Computed values

HSE06 hybrid DFT run on Ca4Ir4Ga2SiGe [I4mm] finished: volume = 20.6 Å³/atom
r2SCAN meta-GGA run on MgWN2 [P63/mmc] finished: electron effective mass = 0.48 m_e
GGA-PBEsol run on CaN6 [Fddd], biaxially strained by -3.6% in the (100) plane, cell otherwise fixed finished: electron effective mass = 0.78 m_e
vdW-DF2 run on CoPtNi2Ge2 [P4mm], fixed PdPtNi2Ge2 cell finished: magnetic moment = 0.09 μB/atom